compound	space group	system	measured	functional	result
rock-salt gallium telluride	-	-2% uniaxial deformation along [111]	unstrained GaTe (monoclinic, C2/m): density 5.44 g/cm³	r²SCAN	cell parameter a 5.847 Å; density 6.561 g/cm³; avg. NN distance rNN 2.923 Å; minimum distance from Ga to its nearest neighbors 2.923 Å; longest center-to-vertex distance in the Ga coordination polyhedron 2.923 Å; mean strain normal to the load axis 0.633 %
NbVFe	Imma	under biaxial strain of -2.4% in the (010) plane	-	r²SCAN	cell parameter a 4.779 Å; unit cell dimension b 5.157 Å; lattice parameter c 6.493 Å; density 8.288 g/cm³; avg. NN distance rNN 2.505 Å; minimum distance from Nb to its nearest neighbors 2.733 Å
HgCd4STe4	R3m	under biaxial strain of +0.8% in the (0001) plane	-	r²SCAN	cell parameter a 4.583 Å; lattice parameter c 55.27 Å; density 5.909 g/cm³; avg. NN distance rNN 2.757 Å; minimum distance from Hg to its nearest neighbors 2.825 Å; longest center-to-vertex distance in the Hg coordination polyhedron 2.835 Å
Nb2Pt	I4/mcm	under an applied pressure of 9 GPa	-	r²SCAN	cell parameter a 6.307 Å; lattice parameter c 5.148 Å; density 12.36 g/cm³; avg. NN distance rNN 2.666 Å; minimum distance from Nb to its nearest neighbors 2.712 Å; longest center-to-vertex distance in the Nb coordination polyhedron 2.719 Å